Q: What does r2SCAN give for a neutral missing As atom (VAs) in zincblende GaAs (32-atom cell) (remark: doubtful)?
A: The total magnetization of the cell is 0.333 μ_B and the largest atomic spin magnetic moment is 0.022 μ_B.